DFT results

[ωB97M-V//ωB97X-D3(BJ)] gaseous WSF, name: fluorosulfidotungsten (remark: a ground state's spin is unsure): W 6s share of the extra electron's orbital in the relaxed anion = 62 %, W 5d share of the extra electron's orbital in the relaxed anion = 36 %, root-mean-square radius of the extra electron's orbital in the relaxed anion = 1.9 Å
[ωB97M-V//ωB97X-D3(BJ)] gaseous WMe, name: methyltungsten: W 6s share of the extra electron's orbital in the relaxed anion = 71 %, W 5d share of the extra electron's orbital in the relaxed anion = 8 %, share of the extra electron's orbital in the relaxed anion that lies outside the free atoms' occupied shells = 17 %, root-mean-square radius of the extra electron's orbital in the relaxed anion = 2.6 Å